Relaxed structures from a DFT study of the reaction IrCp(CO)2* → Ir(cyclo[CCHCHCHCH])(CO)2* + H* on Ir(111) precovered with 3.7 NH per nm²

They can include metastable forms and reference structures, such as a clean host or a free molecule. Learned potentials proposed many of the starting structures, and made any amorphous part.

A slab (H6Ir150N6), relaxed in rev-vdW-DF2 with the first 100 atoms held:
162
Lattice="13.643 0 0 -6.8215 11.8152 0 0 0 30" pbc="T T F"
Ir 1.364 0.788 6
Ir 4.093 0.788 6
Ir 6.821 0.788 6
Ir 9.55 0.788 6
Ir 12.279 0.788 6
Ir 0 3.151 6
Ir 2.729 3.151 6
Ir 5.457 3.151 6
Ir 8.186 3.151 6
Ir 10.914 3.151 6
Ir -1.364 5.514 6
Ir 1.364 5.514 6
Ir 4.093 5.514 6
Ir 6.822 5.514 6
Ir 9.55 5.514 6
Ir -2.729 7.877 6
Ir 0 7.877 6
Ir 2.729 7.877 6
Ir 5.457 7.877 6
Ir 8.186 7.877 6
Ir -4.093 10.24 6
Ir -1.364 10.24 6
Ir 1.364 10.24 6
Ir 4.093 10.24 6
Ir 6.822 10.24 6
Ir 0 0 8.228
Ir 2.729 0 8.228
Ir 5.457 0 8.228
Ir 8.186 0 8.228
Ir 10.914 0 8.228
Ir -1.364 2.363 8.228
Ir 1.364 2.363 8.228
Ir 4.093 2.363 8.228
Ir 6.822 2.363 8.228
Ir 9.55 2.363 8.228
Ir -2.729 4.726 8.228
Ir 0 4.726 8.228
Ir 2.729 4.726 8.228
Ir 5.457 4.726 8.228
Ir 8.186 4.726 8.228
Ir -4.093 7.089 8.228
Ir -1.364 7.089 8.228
Ir 1.364 7.089 8.228
Ir 4.093 7.089 8.228
Ir 6.821 7.089 8.228
Ir -5.457 9.452 8.228
Ir -2.729 9.452 8.228
Ir 0 9.452 8.228
Ir 2.729 9.452 8.228
Ir 5.457 9.452 8.228
Ir 0 1.575 10.456
Ir 2.729 1.575 10.456
Ir 5.457 1.575 10.456
Ir 8.186 1.575 10.456
Ir 10.914 1.575 10.456
Ir -1.364 3.938 10.456
Ir 1.364 3.938 10.456
Ir 4.093 3.938 10.456
Ir 6.822 3.938 10.456
Ir 9.55 3.938 10.456
Ir -2.729 6.301 10.456
Ir 0 6.301 10.456
Ir 2.729 6.301 10.456
Ir 5.457 6.301 10.456
Ir 8.186 6.301 10.456
Ir -4.093 8.665 10.456
Ir -1.364 8.665 10.456
Ir 1.364 8.665 10.456
Ir 4.093 8.665 10.456
Ir 6.821 8.665 10.456
Ir -5.457 11.027 10.456
Ir -2.729 11.027 10.456
Ir 0 11.027 10.456
Ir 2.729 11.027 10.456
Ir 5.457 11.027 10.456
Ir 1.364 0.788 12.684
Ir 4.093 0.788 12.684
Ir 6.821 0.788 12.684
Ir 9.55 0.788 12.684
Ir 12.279 0.788 12.684
Ir 0 3.151 12.684
Ir 2.729 3.151 12.684
Ir 5.457 3.151 12.684
Ir 8.186 3.151 12.684
Ir 10.914 3.151 12.684
Ir -1.364 5.514 12.684
Ir 1.364 5.514 12.684
Ir 4.093 5.514 12.684
Ir 6.822 5.514 12.684
Ir 9.55 5.514 12.684
Ir -2.729 7.877 12.684
Ir 0 7.877 12.684
Ir 2.729 7.877 12.684
Ir 5.457 7.877 12.684
Ir 8.186 7.877 12.684
Ir -4.093 10.24 12.684
Ir -1.364 10.24 12.684
Ir 1.364 10.24 12.684
Ir 4.093 10.24 12.684
Ir 6.822 10.24 12.684
Ir 2.722 0.004 14.894
Ir 5.463 0.004 14.892
Ir 8.193 0.006 14.928
Ir 10.924 0 14.93
Ir 13.639 0.004 14.869
Ir 1.35 2.357 14.944
Ir 4.095 2.368 14.911
Ir 6.822 2.363 14.887
Ir 9.545 2.354 14.923
Ir 12.278 2.361 14.874
Ir 0.004 4.714 14.919
Ir 2.728 4.724 14.86
Ir 5.454 4.719 14.913
Ir 8.188 4.719 14.887
Ir 10.915 4.71 14.914
Ir -4.088 7.086 14.89
Ir -1.36 7.086 14.88
Ir 1.376 7.091 14.918
Ir 4.084 7.085 14.917
Ir 6.82 7.086 14.88
Ir -5.462 9.459 14.898
Ir -2.722 9.451 14.886
Ir 0.015 9.464 14.913
Ir 2.729 9.456 14.866
Ir 5.449 9.456 14.912
Ir 2.774 1.544 17.064
Ir 10.899 1.558 17.145
Ir 1.368 3.948 17.145
Ir -1.365 3.996 17.14
Ir 9.547 3.999 17.14
Ir -2.736 6.306 17.072
Ir -0.039 6.331 17.074
Ir 2.735 6.303 17.144
Ir 5.502 6.311 17.068
Ir 8.205 6.357 17.074
Ir 6.825 8.624 17.066
Ir -4.077 8.652 17.076
Ir -1.357 8.669 17.071
Ir -2.766 10.982 17.074
Ir -0.039 10.999 17.146
Ir 2.763 11.04 17.149
Ir 5.472 11 17.135
Ir 5.404 1.574 17.176
Ir 4.153 3.909 17.162
Ir 6.795 3.999 17.176
Ir 1.318 8.637 17.154
Ir 4.148 8.624 17.168
Ir -5.398 10.983 17.16
Ir 0.068 1.605 17.293
Ir 8.227 1.55 17.293
N 6.734 0.734 18.42
N 12.206 2.432 18.398
N 8.188 3.256 18.419
N 2.765 4.713 18.383
N 2.733 9.43 18.363
N 6.863 11.706 18.402
H 6.703 0.724 19.444
H 12.175 2.463 19.423
H 8.185 3.293 19.442
H 2.774 4.714 19.408
H 2.727 9.416 19.387
H 6.871 11.655 19.426
